First-principles data

When a (100) slab of ZnTe (P4_2/mnm) (14.8 Å film) is calculated with vdW-DF2, the ionisation energy is 5.53 eV. In the lab, ZnTe (F-43m) shows an ionisation energy of 5.79 eV.
When a (001) slab of Co2Cu2Al (I4/mmm) (14.2 Å film) is calculated with hybrid DFT (HSE06) (remark: doubtful), the E_vac − E_F is 4.35 eV.
When the Hg_i^0 defect in CsRbHgSn (Amm2) (32-atom cell, from the pure elements) is calculated with hybrid DFT (HSE06) (remark: doubtful: it includes the strain energy of another functional's geometry), the defect formation energy is 0.47 eV.
When NbCoGe (F-43m) is calculated with DFT (r2SCAN), the V/N is 15.2 Å3/atom.
We ran HSE03 on a (001) slab of CoNi2 (about 10 Å thick, with Ru for the outermost Ni) and found that its E_vac − E_F is 4.85 eV.
When PtPd3P (C2/m) is calculated with DFT (r2SCAN), the enthalpy of formation is -0.42 eV/atom.
When Nb2Pt3S6Se4 (P3m1) is calculated with vdW-DF3-opt2, the density of states N(E) averaged over approximately E_F ± 0.4 eV is 0.344 states/eV per atom.
We ran MGGAC on a (100) slab of MgSnN2 (about 9 Å thick ({10-10} on the underlying hexagonal axes)) and found that its electron affinity is 4.35 eV.